{"formula": "Ag2GeTe2S", "sg": "Cmc21", "xc": "r2SCAN", "remark": "without LO-TO splitting", "highest zone-center phonon frequency [cm-1]": 314}
{"formula": "VMnAl2 intermetallic", "sg": "F-43m", "case": "-3% strain applied along the [110] axis", "xc": "r2SCAN", "volume [Å³/atom]": 12.6}
{"formula": "PbAgTeF", "sg": "P4/nmm", "xc": "mBJ", "calculated smallest direct gap [eV]": 2.074}
{"formula": "CsI2 (cesium iodide)", "sg": "C2/m", "case": "-1% biaxial strain parallel to (100)", "xc": "DD-r2SCANH", "calculated smallest direct gap [eV]": 3.205}
{"formula": "SnPtO4 (tin platinum oxide)", "sg": "P2/m", "xc": "r2SCAN", "hole mass (harmonic mean over directions) [m_e]": 1.626, "shear modulus (Hill average) [GPa]": 91.73, "Young's modulus (Hill average) [GPa]": 240.1, "Poisson's ratio (Hill average)": 0.309, "longitudinal speed of sound in a polycrystal [km/s]": 6.054}
{"formula": "CdZnS2", "sg": "R3m", "xc": "PBEsol on HSE06 bands+SOC", "remark": "doubtful", "hole mobility at 300 K (in the basal plane) [cm²/(V s)]": 41.84, "hole mobility at 300 K (along c) [cm²/(V s)]": 19.07, "hole mobility at 300 K (along the stress) [cm²/(V s)]": 19.07, "hole mobility at 300 K (across the stress, on average) [cm²/(V s)]": 41.84}
{"formula": "GaAl2InAs2Sb2", "sg": "Pm", "xc": "HSE06", "mean electron effective mass [m_e]": 0.10}
{"formula": "Al5P4As", "sg": "Imm2", "case": "at 8 GPa", "xc": "PBEsol", "lowest optical phonon at the zone centre (negative if imaginary) [cm⁻¹]": 76.12, "mean lattice thermal conductivity at 300 K [W/(m K)]": 29.28, "mean lattice thermal conductivity at 300 K with a single isotope of each element [W/(m K)]": 29.28}
{"formula": "MgCdZnS3 (magnesium cadmium zinc sulfide)", "sg": "P63mc", "xc": "N12-SX", "calculated smallest direct gap [eV]": 3.036}
{"formula": "Pt4Se3S", "sg": "I-42m", "xc": "PET-OMAD-S (machine-learned potential)", "volume [Å³/atom]": 20.5}
{"formula": "MnCoP4", "sg": "P2/m", "xc": "PBEsol+SOC", "density of states within about 0.2 eV of the Fermi level [states/eV per atom]": 0.320, "largest spin moment on one atom [μB]": 0.501, "largest orbital moment on one atom, in size [μB]": 0.006}
{"formula": "AlB3P2As2", "sg": "Cmm2", "xc": "r2SCAN-L", "volume [Å³/atom]": 14.9}
{"formula": "ZrAl2Si", "sg": "Cmcm", "xc": "PBEsol", "phonon-limited resistivity at 300 K [μΩ cm]": 29.1}
{"formula": "In2Li2Se3Te", "sg": "C2", "case": "lattice fixed to that of Li2Ga2Se3Te", "xc": "r2SCAN", "remark": "without LO-TO splitting", "highest zone-center phonon frequency [cm-1]": 418}
{"formula": "HfCoNiSi2 (hafnium cobalt nickel silicide)", "sg": "I-4m2", "xc": "PET-OMat-S (machine-learned potential)", "shear modulus (Hill average) [GPa]": 81.22, "Young's modulus (Hill average) [GPa]": 211.6, "elastic constant C11 [GPa]": 252.8, "elastic constant C12 [GPa]": 124.3, "elastic constant C13 [GPa]": 146.1, "elastic constant C33 [GPa]": 275.7}
{"formula": "CaMg3 intermetallic", "sg": "Fm-3m", "xc": "SCAN", "formation energy [eV/atom]": -0.04}
{"formula": "ZrTa2W3 intermetallic", "sg": "P2/m", "xc": "r2SCAN", "density [g/cm³]": 16.05, "mean distance to the nearest neighbour [Å]": 2.794, "lattice constant a [Å]": 2.842, "lattice constant b [Å]": 4.549, "lattice constant c [Å]": 8.042, "β of the conventional cell [°]": 90.52}
{"formula": "NbAs (niobium arsenide)", "sg": "I41md", "case": "+5.4% shear, axes [100] and [001]", "xc": "N12", "energy relative to the unstrained cell [meV/atom]": 14.64, "shear stress [GPa]": 5.513}
{"formula": "GePb3C3Sn", "sg": "R3m", "xc": "OFR2", "calculated band gap [eV]": 0.00}
{"formula": "CsRbAuCl (cesium rubidium gold chloride)", "sg": "F-43m", "xc": "PBEsol", "volume [Å³/atom]": 33.7}
{"formula": "InSn2Sb (indium tin antimonide)", "sg": "R3m", "xc": "r2SCAN", "density of states within about 0.2 eV of the Fermi level [states/eV per atom]": 0.505, "mean Fermi velocity [10⁵ m/s]": 9.277, "Drude plasma energy (mean over directions) [eV]": 7.129, "Drude plasma energy (in the basal plane) [eV]": 6.352, "Drude plasma energy (along c) [eV]": 8.473, "resistivity times mean free path, ρλ (mean over directions) [10⁻¹⁶ Ω m²]": 11.28}
{"formula": "KNaCdSnS4", "sg": "I-4", "xc": "r2SCAN+D3(BJ)-ATM", "formation energy [eV/atom]": -1.07}
{"formula": "CoPdP", "sg": "P4/nmm", "xc": "SevenNet-0 (machine-learned potential)", "volume [Å³/atom]": 12.7}
{"formula": "Mg6SnAl", "sg": "P4/mmm", "xc": "PET-MAD-S 1.6 (machine-learned potential)", "lowest optical phonon at the zone centre (negative if imaginary) [cm⁻¹]": 93.60}